We ran vdW-DF3-opt1 on a trigonal ordered AlAs₀.₅Sb₀.₅(112̄0) slab (P3m1) (4.2 Å slab) (remark: doubtful: it includes the strain energy of another functional's geometry) and found that its surface energy is 0.61 J/m2.
We ran r2SCAN meta-GGA on Ti-site vanadium in tetragonal Mo₅Nb₂Ti (I4/mmm) (1 of 4 replaced) and found that its density of states within about 0.4 eV of the Fermi level is 0.712 states/eV per atom.
When the (11-20) surface of TlTaF6 (R-3m) (7.8 Å film) is calculated with r2SCAN meta-GGA (remark: doubtful: it includes the strain energy of another functional's geometry), the surface energy is 0.09 J/m2.
When a corundum-type diindium trioxide(112̄0) slab (R3̄c) (8.3 Å slab) is calculated with DFT (PBEsol), the surface energy is 1.36 J/m2.